Calculated properties

| Formula | Symmetry | Case | Theory | Remark | Result |
|---|---|---|---|---|---|
| LaAg₂Si₂ | I4/mmm, tetragonal | (100) surface, 6.4 Å thick film | DFT (LDA) | doubtful | density of states within about 0.2 eV of the Fermi level 0.520 states/eV per atom |
| YZrBi | P4/nmm, tetragonal | - | rev-vdW-DF2 | - | density of states within about 0.2 eV of the Fermi level 0.907 states/eV per atom |
| MgScCu₂Ga₂ | P-3m1, trigonal | (11-20) surface, 4.2 Å thick film | DFT-HSE06 | - | density of states within about 0.2 eV of the Fermi level 0.462 states/eV per atom |
| LaInAl | P-6m2, hexagonal | (11-20) surface, 7.1 Å thick film | DFT-PBEsol | - | density of states within about 0.2 eV of the Fermi level 0.890 states/eV per atom |
| V2MoAu | P4/mmm | - | DFT-PBEsol | - | density of states within about 0.2 eV of the Fermi level 1.106 states/eV per atom; mean Fermi velocity 2.711 10⁵ m/s; shear modulus (Hill average) 71.56 GPa; Young's modulus (Hill average) 193.2 GPa; elastic constant C11 313.9 GPa; elastic constant C12 178.4 GPa |
| Gd2BiO2 | I4/mmm | (100) surface, 5.8 Å film | DFT-PBEsol | - | density of states within about 0.2 eV of the Fermi level 0.240 states/eV per atom; largest spin moment on one atom 6.829 μB |
| MoCuAl4 | P4/mmm | - | vdW-DF3-opt1 | - | density of states within about 0.2 eV of the Fermi level 0.463 states/eV per atom |
| ZrPd2In | - | (110) film, about 7 Å thick, with Ga for the outermost In | TASK | doubtful | density of states within about 0.2 eV of the Fermi level 0.575 states/eV per atom |